{"formula": "Pt5Se8Te2", "sg": "P3m1", "case": "neutral platinum-on-tellurium antisite (site 1 of 2), relative to the pure elements, supercell of 45 atoms", "xc": "PET-MAD-S 1.6 (machine-learned potential)", "remark": "doubtful: it includes the strain energy of another functional's geometry", "formation energy E_f [eV]": 1.50}
{"formula": "TiWMo2Si8", "sg": "P4/mmm", "case": "neutral Ti vacancy, 48-atom cell, from the pure elements", "xc": "r²SCAN", "formation energy E_f [eV]": 4.19}
{"formula": "Ca3MgIn12", "sg": "P4/mmm", "case": "neutral He interstitial, 32-atom cell, from the pure elements", "xc": "PET-MAD-S 1.6 (machine-learned potential)", "formation energy E_f [eV]": 1.93}
{"formula": "BaAuSn", "sg": "Imm2", "case": "neutral oxygen at an interstitial site, relative to the pure elements, supercell of 24 atoms", "xc": "r2SCAN+D3(BJ)", "remark": "doubtful: it includes the strain energy of another functional's geometry", "formation energy E_f [eV]": -3.16}
{"formula": "Sc5Rh2Au", "sg": "Fmmm", "case": "neutral scandium-on-rhodium antisite, relative to the pure elements, supercell of 32 atoms", "xc": "HSE", "remark": "doubtful: it includes the strain energy of another functional's geometry", "formation energy E_f [eV]": 4.17}
{"formula": "Hf5ZrN6", "sg": "Cm", "case": "neutral carbon at an interstitial site, relative to the pure elements, supercell of 36 atoms", "xc": "GGA-PBEsol", "formation energy E_f [eV]": 4.82}
{"formula": "CdHg7S3Te5", "sg": "P1", "case": "neutral mercury monovacancy (site 4 of 7), relative to the pure elements, supercell of 32 atoms", "xc": "r²SCAN", "formation energy E_f [eV]": 1.74}
{"formula": "Zr8C4O3", "sg": "C2/m", "case": "neutral zirconium monovacancy (next to 3 C and 2 O), relative to the pure elements, supercell of 30 atoms", "xc": "GGA-PBEsol", "formation energy E_f [eV]": 4.02}
{"formula": "Hg2SeTe", "sg": "R3m", "case": "neutral selenium-on-mercury antisite (next to 4 Te), relative to the pure elements, supercell of 32 atoms", "xc": "DFT-LDA", "remark": "doubtful: it includes the strain energy of another functional's geometry", "formation energy E_f [eV]": 1.83}
{"formula": "B2 CaPd", "case": "neutral hydrogen at an interstitial site, Ca-rich limit, 32-atom supercell", "xc": "r2SCAN+SOC", "remark": "doubtful: it includes the strain energy of another functional's geometry", "formation energy E_f [eV]": -0.54}
{"formula": "In8Te3Se2S3", "sg": "Cm", "case": "neutral tellurium monovacancy (site 1 of 3), relative to the pure elements, supercell of 48 atoms", "xc": "HSE", "remark": "doubtful: it includes the strain energy of another functional's geometry", "formation energy E_f [eV]": 0.24}
{"formula": "Mg2Cd4S3Se3", "sg": "P3m1", "case": "neutral selenium interstitial, relative to the pure elements, supercell of 36 atoms", "xc": "HSE", "formation energy E_f [eV]": 1.60}
{"formula": "SrAgSi", "sg": "I-4m2", "case": "neutral nitrogen at an interstitial site, relative to the pure elements, supercell of 30 atoms", "xc": "HSE", "remark": "doubtful: it includes the strain energy of another functional's geometry", "formation energy E_f [eV]": -0.90}
{"formula": "ZnO", "sg": "Pm-3n", "case": "neutral O interstitial, 24-atom cell, Zn-rich", "xc": "vdW-DF3-opt2", "remark": "doubtful: it includes the strain energy of another functional's geometry", "formation energy E_f [eV]": 4.11}
{"formula": "Cs5Nb2S4Br9", "sg": "Immm", "case": "neutral Nb interstitial, 40-atom cell, from the pure elements", "xc": "HSE", "formation energy E_f [eV]": -0.15}
{"formula": "Sc2Ir2O7", "sg": "Fd-3m", "case": "neutral oxygen interstitial, relative to the pure elements, supercell of 44 atoms", "xc": "HSE", "remark": "doubtful: it includes the strain energy of another functional's geometry", "formation energy E_f [eV]": 0.99}
{"formula": "Ca2Cu3ZnGe4", "sg": "P-4m2", "case": "neutral copper monovacancy (5-fold site), relative to the pure elements, supercell of 30 atoms", "xc": "PET-MAD-S 1.6 (machine-learned potential)", "formation energy E_f [eV]": 0.75}
{"formula": "Ba2RhPdGa", "sg": "P4/nmm", "case": "neutral Pd-on-Ga antisite, 30-atom cell, from the pure elements", "xc": "DFT-LDA", "remark": "doubtful: it includes the strain energy of another functional's geometry", "formation energy E_f [eV]": 1.59}
{"formula": "In3GaSb4", "sg": "P-4m2", "case": "neutral antimony interstitial, relative to the pure elements, supercell of 32 atoms", "xc": "GGA-PBEsol", "remark": "doubtful", "formation energy E_f [eV]": 1.84}
{"formula": "Y6Ge2BiTe3", "sg": "C2/m", "case": "neutral yttrium monovacancy (next to 3 Ge and 3 Te), relative to the pure elements, supercell of 36 atoms", "xc": "GGA-PBEsol", "remark": "doubtful: it relaxed to a cell whose proportions differ from the given one's by over 8%", "formation energy E_f [eV]": 4.28}
{"formula": "AuAgSb", "sg": "F-43m", "case": "neutral antimony-on-gold antisite, relative to the pure elements, supercell of 24 atoms", "xc": "r²SCAN", "formation energy E_f [eV]": 1.26}
{"formula": "ZnIn3AsSe4", "sg": "P1", "case": "neutral selenium interstitial, relative to the pure elements, supercell of 36 atoms", "xc": "MACE-MPA-0+D3(BJ) (machine-learned potential)", "formation energy E_f [eV]": 1.40}
{"formula": "Mg7Sc", "sg": "I4/mmm", "case": "neutral scandium-on-magnesium antisite (next to 10 Mg and 2 Sc), Mg-rich limit, 72-atom supercell", "xc": "GGA-PBEsol", "formation energy E_f [eV]": 0.41}
{"formula": "TaNi6Zn", "sg": "P-6m2", "case": "neutral nickel monovacancy (site 1 of 2), relative to the pure elements, supercell of 24 atoms", "xc": "r2SCAN+rVV10", "formation energy E_f [eV]": 1.64}